DFT results

Calculations on gaseous CrO(OH)Cl2I with ωB97M-V//ωB97X-D3(BJ) (remark: the singlet is spin-contaminated, so the true gap may be twice this; hybrids probably favor this open-shell state too much) yield an energy of the singlet relative to the triplet of 1.9 kJ/mol. Calculations on gaseous Mo(NH2NH)CpCl2 with r²SCAN-D4//ωB97X-D3(BJ) yield an energy of the singlet relative to the triplet of 23.0 kJ/mol. Calculations on gaseous Pt(NH2)F5 with ωB97M-V//ωB97X-D3(BJ) (remark: the singlet is spin-contaminated, so the true gap may be twice this; strong spin-orbit coupling is left out) yield an energy of the singlet relative to the triplet of 3.3 kJ/mol. Calculations on gaseous Ni(CH3C(O)O)Cp with PW6B95-D3(BJ)//ωB97X-D3(BJ) (remark: the singlet is spin-contaminated, so the true gap may be twice this) yield an energy of the singlet relative to the triplet of 23.4 kJ/mol. With PW6B95-D3(BJ)//ωB97X-D3(BJ), we obtain for gaseous Pt(CH3O)2F4 (remark: the singlet is spin-contaminated, so the true gap may be twice this; strong spin-orbit coupling is left out) an energy of the singlet relative to the triplet of 1.2 kJ/mol. Calculations on gaseous Rh(N(CH3)2)Cl2 with ωB97M-V//ωB97X-D3(BJ) (remark: a ground state's spin is unsure) yield an energy of the singlet relative to the triplet of 6.9 kJ/mol. With PBE0-D3(BJ)//ωB97X-D3(BJ), we obtain for gaseous Ni((CH3)3CNH)Cl (remark: the singlet is spin-contaminated, so the true gap may be twice this) an energy of the singlet relative to the triplet of 39.4 kJ/mol. Calculations on gaseous Mo(CH3CH(CH3)O)I3 with PW6B95-D3(BJ)//ωB97X-D3(BJ) (remark: the singlet is spin-contaminated, so the true gap may be twice this) yield an energy of the singlet relative to the triplet of 29.5 kJ/mol.